Q: What does rMS-RPBEl give for the (010) facet of InAl4As2Sb3 (Cm, no. 8) (4.3 Å film)?
A: The ionization energy is 5.22 eV.

Q: What does HSE give for the (010) facet of lithium azide (LiN3) (C2/m, no. 12) (9.9 Å film)?
A: The ionization energy is 6.68 eV.